Simulation summary

calcium iodide (CaI2) (No. 166), neutral calcium self-interstitial, 36 atoms/cell by HSE06+D3(BJ) => computed largest gap near EF 4.227 eV, total spin moment ms of the cell 0.000 μB, maximum site-projected spin moment 0.031 μB; vs experiment: undoped CaI2 (P-3m1): band gap = 6.0 eV
Y3LuSc4In4O2 (Amm2) by PBEsol (remark: doubtful: it relaxed to a cell whose proportions differ from the given one's by over 8%) => mean atomic volume 21.5 Å3/atom
Sc4CSb2 (No. 139), neutral scandium monovacancy (10-fold site), 35 atoms/cell by r2SCAN => D(E) averaged from about 0.4 eV below to about 0.4 eV above EF 0.647 states/eV per atom
LiNaPo (No. 129), cadmium at the lithium position, site fraction 1/8 by HSE06 (remark: doubtful: it includes the strain energy of another functional's geometry) => ΔE_sub 2.18 eV
Hf5ScN6 (No. 12), phosphorus at the nitrogen position (site 1 of 2), site fraction 1/18 by HSE06 => ΔE_sub 3.37 eV
Hf6Co4Si3Ge3 (Amm2) by rVV10 => computed band gap 0.00 eV
BiZnBaSb(100) surface (No. 139), d_slab = 11.3 Å by HSE06 => computed band gap 0.00 eV
ZrV3Mo2N6 (P3m1), Cr substituting for Mo (site 1 of 2), 25% Cr by PBEsol => D(E) averaged from about 0.4 eV below to about 0.4 eV above EF 0.519 states/eV per atom
NiPt4Sr2Ge3 (No. 115), gallium at the platinum position (site 2 of 3), doped with 25% gallium by HSE06 => D(E) averaged from about 0.4 eV below to about 0.4 eV above EF 0.464 states/eV per atom
Y6FeSb2 (P-62m) by HISS => D(E) averaged from about 0.4 eV below to about 0.4 eV above EF 0.479 states/eV per atom, spin polarization ratio near the Fermi energy 7.35 %, maximum site-projected spin moment 2.720 μB
MgSrGe (No. 62), phosphorus at the germanium position, site fraction 1/8 by optB86b-vdW (remark: doubtful) => total spin moment ms of the cell 0.105 μB, maximum site-projected spin moment 0.003 μB
potassium trichloride (KCl3) (No. 2), (001) face, d_slab = 15.2 Å by HSEsol => computed band gap 3.70 eV
WCr4Al (F-43m), Sb substituting for Cr, 1 in 16 by SCAN (remark: doubtful: it includes the strain energy of another functional's geometry) => ΔE_sub 1.98 eV
HfAu (No. 129), neutral interstitial oxygen atom, 32-atom host supercell, chemical potentials taken from the elemental phases by r2SCAN (remark: doubtful) => formation energy -5.24 eV
Zr2Ni2Ge3(010) surface (No. 63), d_slab = 8.5 Å by r2SCAN => average nearest-neighbor distance ⟨dNN⟩ 2.496 angstrom, film thickness t from the outermost nuclear positions 6.510 angstrom, minimum distance between any two atoms 2.360 angstrom
SnAuSb (No. 156), neutral antisite tin on the gold sublattice, 27-atom host supercell, chemical potentials taken from the elemental phases by r²SCAN+D3(BJ) (remark: doubtful: it includes the strain energy of another functional's geometry) => formation energy 0.42 eV
AgPt2S3 (No. 164) by HSE06 => computed band gap 1.03 eV
CoRhSr2Si2 (No. 115), neutral strontium monovacancy, 24-atom host supercell, chemical potentials taken from the elemental phases by r2SCAN => formation energy 2.56 eV
LiO (P42/mnm), neutral O vacancy, 32-atom cell by r2SCAN => max. displacement of host atoms 0.731 angstrom
Cd2NaCsSb2(11-20) surface (No. 164), d_slab = 4.8 Å by HSE06 => computed band gap 1.33 eV
Pd2In3 (P-3m1), Y substituting for Pd, 1 in 18 by r²SCAN+D3(BJ)-ATM => D(E) averaged from about 0.4 eV below to about 0.4 eV above EF 0.294 states/eV per atom
SnSiGe2(010) surface (No. 26), H-terminated 21.3 Å slab by PBEsol => valence band maximum below the vacuum level 4.09 eV
Al3Ni2IrY3 (No. 189) by HSE06 => computed band gap 0.00 eV
HgZnTe2 (P1), Al substituting for Zn (site 1 of 3), 1 in 6 by LDA (remark: doubtful: it includes the strain energy of another functional's geometry) => ΔE_sub 0.54 eV
Pt2FeTi (No. 139) by EAM (force field) => bulk modulus 221 GPa
GaV3N (No. 63), neutral vanadium monovacancy (site 1 of 2), 30 atoms/cell by r²SCAN+D3(BJ) => D(E) averaged from about 0.4 eV below to about 0.4 eV above EF 0.686 states/eV per atom
AlIr4(100) surface (No. 87), d_slab = 9.0 Å by LDA => D(E) averaged from about 0.2 eV below to about 0.2 eV above EF 0.926 states/eV per atom
Hg3BeTe3S (No. 6) by PET-OMat-S (machine-learned potential) => mean atomic volume 30.6 Å3/atom
SnGeBi2Se5 (Cm) by HSE06 => computed min. direct gap 0.658 eV
Cr2AsPS8 (No. 8) by SCAN+rVV10 => computed band gap 0.73 eV
Ru2MoNb3 (No. 123) by PBEsol => Hill shear modulus 77.66 GPa, isotropic Young's modulus in the Voigt–Reuss–Hill (VRH) scheme 210.8 GPa, second-order elastic constant C11 336.0 GPa, second-order elastic constant C12 220.3 GPa, second-order elastic constant C13 180.0 GPa, second-order elastic constant C33 380.5 GPa
Sn2Zn2Sr (No. 11) by r2SCAN => a-axis lattice constant 4.655 angstrom, b 4.601 angstrom, c lattice constant 11.32 angstrom, theoretical density 6.244 g/cc, average nearest-neighbor distance ⟨dNN⟩ 2.842 angstrom, angle between the a and c axes of the conventional cell 90.83 deg